a single Pt adatom at an A step (with a square microfacet) of Co(0001) was studied in transition-state theory on r2SCAN+rVV10 with RPBE's prefactor (remark: this method missed its lab check on barriers; only a scale, as the barrier is under 3 kT), where its k_terrace per path for hopping (T = 400 °C) equals 1.6e+11 s⁻¹.

a single Co adatom at an A step (with a square microfacet) of Pd(111) was studied in transition-state theory on PBEsol (remark: the same calculation in r2SCAN+rVV10 missed its lab check on barriers; the adatom is metastable, as it's lower once it enters or rearranges the surface; only a scale, as the barrier is under 3 kT), where its k_terrace per path for hopping (T = 400 °C) equals 2.7e+11 s⁻¹.